Simulation summary

clean Si(001)-(2×1) surface, band of the Ge-H stretch of GeH2 bonded to Ge (one mode per cell) at the reacting site after the step Ge2H6(g) → Ge2H5* + H* (at the two atoms of one dimer (bare Ge and bare Ge)), cell area 2.4 nm² / rev-vdW-DF2 (remark: not checked against measurements; the product may have lower forms) / integrated IR absorption intensity per cell, polarised along the surface normal: 8.3 km/mol
clean GaN(10-10), band of the Ga-N stretch of N bonded to two C and Ga (mixed with the antisymmetric Ga-N stretch of N bonded to three Ga and Si; one mode per cell) at the reacting site after the step SiMe3(NMe2) → SiMe3* + NMe2*, cell area 1.0 nm² / r2SCAN+rVV10 (remark: not checked against measurements; the product may have lower forms) / integrated IR absorption intensity per cell, polarised along the surface normal: 1.2 km/mol
pristine Mo(110), band of the symmetric C-H stretch of CH3 bonded to C (one mode per cell) at the reacting site after the step Pt(MeCp)Me3 → Pt(MeCp)Me2* + Me*, cell area 1.1 nm² / r2SCAN+rVV10 (remark: not checked against measurements; other bonds also changed, which the equation doesn't show; the product may have lower forms) / integrated IR absorption intensity per cell, polarised along the surface normal: 20 km/mol
bare Ru(0001), band of the skeletal bend at CH bonded to two C and Ru (mixed with the bend of CH bonded to two C and Ru; skeletal bend at Ru bonded to two C and 9 Ru; the 2nd highest in wavenumber of 3 such; one mode per cell) at the reacting site after the step RuCp2 → Ru(C5H5)* + C5H5*, 1.0 nm² cell / r2SCAN+rVV10 (remark: not checked against measurements; the product may have lower forms) / integrated IR absorption intensity per cell, polarised along the surface normal: 0.0 km/mol
SiO2(101) (α-cristobalite, 4.9 single silanols/nm²), band of the O-H stretch of weakly hydrogen-bonded OH bonded to Si (the 3rd highest in wavenumber of 3 such; one mode per cell) at the reacting site after the step O-H* + HfI4 → O-HfI3* + HI, cell area 1.6 nm² / HSE06-D3(BJ) (remark: not checked against measurements; the product may have lower forms) / integrated IR absorption intensity per cell, polarised along the surface normal: 130 km/mol
hydroxylated monoclinic HfO2(-111), with 2.3 terminal OH and 2.3 bridging OH per nm², band of the bend of OH bonded to two Hf (the highest in wavenumber of 3 such; 2 modes per cell) at the reacting site before the step O-H* + HfCp2Cl2 → O-Hf(C5H5)2Cl* + HCl, 1.3 nm² cell / rev-vdW-DF2 (remark: not checked against measurements; other bonds also changed, which the equation doesn't show) / integrated IR absorption intensity per cell, polarised along the surface normal: 7.4 km/mol
a-InGaZnO4 (6.9 OH/nm²), band of the wag of CH2 bonded to C and N (mixed with the umbrella of CH3 bonded to C; 2 modes per cell) at the reacting site before the step O-H* + O-SiH2(NEt2)* → (O)2SiH2* + HNEt2 (earlier: SiH2(NEt2)2 binds at O-H and loses NEt2 as HNEt2), cell area 1.2 nm² / r2SCAN+rVV10 (remark: not checked against measurements; one small patch, and a learned potential made the glass) / integrated IR absorption intensity per cell, polarised along the surface normal: 8.6 km/mol
hydroxyl-terminated α-Al2O3(0001) (15.3 μ-OH/nm²), band of the bend of OH bonded to two Al (the highest in wavenumber of 3 such; one mode per cell) at the reacting site before the step O-SiMe3* + AlMe3 → O-AlMe2* + SiMe4 (earlier: SiMe3(NMe2) binds at O-H and loses NMe2 as HNMe2), cell area 1.4 nm² / DFT (PBEsol) (remark: not checked against measurements) / integrated IR absorption intensity per cell, polarised along the surface normal: 70 km/mol
AlN(0001), with NH2 on three in four of the top Al atoms and NH3 on the rest, band of the Al-N stretch of NH3 bonded to Al (mixed with the motion of the slab's own bonds; wag of NH2 bonded to Al; 5 modes per cell), 1.0 nm² cell / DFT (PBEsol) (remark: not checked against measurements; the slab has an unscreened polarization field) / integrated IR absorption intensity per cell, polarised along the surface normal: 6.2 km/mol
pristine Ir(111), band of the scissor of CH2 bonded to C and Ir (one mode per cell) at the reacting site after the step ZnEt2 → ZnEt* + Et*, cell area 1.0 nm² / r2SCAN+rVV10 (remark: not checked against measurements; noisy force constants; the product may have lower forms) / integrated IR absorption intensity per cell, polarised along the surface normal: 0.1 km/mol
β-Si3N4(0001) with 6.0 NH2 and 6.0 NH per nm², band of the free N-H stretch of hydrogen-bonded NH2 bonded to Si (the higher in wavenumber of 2 such; one mode per cell) at the reacting site after the step N-HfCl(NH2)2* + NH3 → N-Hf(NH2)3* + HCl (earlier: HfCl4 binds at N-H and loses Cl as HCl, then NH3 replaces the grafted group's Cl with NH2, releasing HCl (twice)), 1.5 nm² cell / DFT (PBEsol) (remark: not checked against measurements; the product may have lower forms) / integrated IR absorption intensity per cell, polarised along the surface normal: 0.3 km/mol
4H-SiC(0001), with one OH on each top Si atom, band of the Si-C stretch of CH3 bonded to Si (mixed with the rock of CH3 bonded to Si; 2 modes per cell) at the reacting site after the step O-H* + SiMe3(NMe2) → O-SiMe3* + HNMe2, 1.0 nm² cell / DFT (PBEsol) (remark: not checked against measurements; an idealized termination; the product may have lower forms) / integrated IR absorption intensity per cell, polarised along the surface normal: 0.3 km/mol
bare InP(110), band of the rock of CH3 bonded to Si (the 2nd highest in wavenumber of 4 such; 2 modes per cell) at the reacting site after the step SiMe3(NMe2) → SiMe3* + NMe2*, 1.5 nm² cell / DFT (PBEsol) (remark: not checked against measurements; the product may have lower forms; rough, from few k-points) / in-plane IR intensity per cell (x + y): 310 km/mol
hydroxylated bixbyite-type Y2O3(111) (3.1 bridging OH nm⁻²), band of the symmetric C-H stretch of CH3 bonded to Si (3 modes per cell) at the reacting site after the step O-H* + SiMe3(NMe2) → O-SiMe3* + HNMe2, cell area 1.9 nm² / DFT (PBEsol) (remark: not checked against measurements; the product may have lower forms; rough, from few k-points) / in-plane IR intensity per cell (x + y): 30 km/mol
bare W(110), band of the rock of CH2 bonded to C and Ru (mixed with the rock of CH3 bonded to C; twist of CH2 bonded to C and Ru; the lower in wavenumber of 2 such; one mode per cell) at the reacting site after the step Ru(dmbd)(CO)3 → Ru(dmbd)(CO)2* + CO* (dmbd = 2,3-dimethylbutadiene), 1.1 nm² cell / r2SCAN+rVV10 (remark: not checked against measurements; the product may have lower forms) / integrated IR absorption intensity per cell, polarised along the surface normal: 0.4 km/mol
otherwise clean Si0.25Ge0.75(001)-2×1, band of the bend of SiH bonded to two Ge and Si (4 modes per cell) at the reacting site before the step H* + H* → H2(g) (at the two atoms of one dimer (Si-H and Si-H)), cell area 2.5 nm² / rev-vdW-DF2 (remark: not checked against measurements) / integrated IR absorption intensity per cell, polarised along the surface normal: 0.5 km/mol